DFT results

* monoclinic FeAsTe(010) (P2_1/c, No. 14), 12.1-Å-thick slab: LDA (remark: doubtful: it includes the strain energy of another functional's geometry) surface energy γ 1.49 J/m2
* tetragonal MoAl (P4/nmm, No. 129): vdW-DF-cx DOS within ~0.2 eV of EF 0.482 states/eV per atom, mean Fermi velocity ⟨vF⟩ 4.244 10⁵ m/s
* orthorhombic LaPtGe2(001) (Cmcm, No. 63), 4.4-Å-thick slab: r²SCAN DOS within ~0.2 eV of EF 0.856 states/eV per atom
* rhombohedral Y2Sc2GaN5 (R-3m, No. 166), neutral Y-site vacancy, 30-atom simulation cell, with respect to the elemental phases: TM (remark: doubtful: it includes the strain energy of another functional's geometry) defect formation enthalpy ΔHf 8.72 eV
* orthorhombic NaCoF3(100) (Pnma, No. 62), 11.2-Å-thick slab: r2SCAN+rVV10 (remark: not the ground state) total magnetic moment per atom 0.60 Bohr magnetons per atom
* orthorhombic La2Ir4GaSi3 (C222, No. 21): HSE DOS within ~0.4 eV of EF 0.451 states/eV per atom
* Ba4Sn2Bi5 (P2/m): HISS computed band gap Eg 0.00 eV
* CsCuF3 (P4/mbm), (100) surface, 12.9 Å film: r²SCAN (remark: doubtful) largest local spin magnetic moment μ_spin 0.772 Bohr magnetons
* monoclinic Ag2Cu2TeO6 (C2/m, No. 12): HSE (remark: not the ground state) volume per atom 14.3 Å^3/atom
* monoclinic CuI2Br(110) (P2_1/m, No. 11), 11.2-Å-thick slab: HSE (remark: doubtful: the run may have ended in a false, metastable or unconverged electronic or spin state) workfunction 6.71 eV
* trigonal molybdenum mononitride (MoN) (P31c, No. 159), substitutional Pt impurity at the Mo site (site 1 of 2), substitution level 1/24: GGA-PBEsol DOS within ~0.4 eV of EF 0.409 states/eV per atom
* monoclinic tellurium dioxide (TeO2) (C2/c, No. 15), substitutional Bi impurity at the Te site, substitution level 1/8: LDA (remark: doubtful: it includes the strain energy of another functional's geometry) ΔE_sub 0.60 eV
* orthorhombic CdGaNO(010) (Pca2_1, No. 29), 13.8-Å-thick slab: r²SCAN computed band gap Eg 1.04 eV
* orthorhombic GeSi5(010) (Pmn2_1, No. 31), 11.6 Å layer with hydrogen surface passivation: HSE computed direct band gap 1.535 eV, surface energy referenced to the bulk and molecular H2 0.196 J/m2
* orthorhombic Mg2BiPO6 (Cmcm, No. 63): HSE computed band gap Eg 5.11 eV
* tetragonal Mg2MnAu9 (P4/mmm, No. 123), neutral Au-site vacancy (site 4 of 4), supercell size: 24 atoms: HSE DOS within ~0.4 eV of EF 0.240 states/eV per atom, spin polarization P close to the Fermi level -7.13 %, total spin moment ms of the cell 9.661 Bohr magnetons, largest local spin magnetic moment μ_spin 4.611 Bohr magnetons